DFT results

## tetragonal Ir2Pt3Al2P in P-42m, No. 111
DFT-PBE results
net moment: 0.00 μB/atom

## orthorhombic BaSnS3 in Pnma, No. 62
HSE06+D3 results
net moment: 0.00 μB/atom

## AgGaSiS4 in I-4
DFT-r2SCAN results
net moment: 0.00 μB/atom

## monoclinic Rb2SiTe4 in C2/m, No. 12
r2SCAN+rVV10 results
net moment: 0.00 μB/atom

## cubic PaN2 in Fm-3m, No. 225
DFT-r2SCAN results
net moment: 0.25 μB/atom

## tetragonal CaPt4Si4 in I4/m, No. 87
DFT-r2SCAN results
net moment: 0.00 μB/atom

## monoclinic ordered CuGaTe1.5S0.5 in Pc, No. 7
r2SCAN+rVV10 results
net moment: 0.00 μB/atom

## orthorhombic MgSiN2 in Pna21
r2SCAN+rVV10 results
net moment: 0.00 μB/atom